First-principles data

Task: estimate the PBEsol with spin-orbit coupling in second variation result for CrPoBr [P2_1/m].
Answer: anisotropy constant K calculated with the PBEsol functional 3.46 MJ/m³, magnetic anisotropy energy per magnetic atom (PBEsol) 1.786 meV and orbital contribution μL to the moment of the most magnetic atom in PBEsol 0.066 Bohr magnetons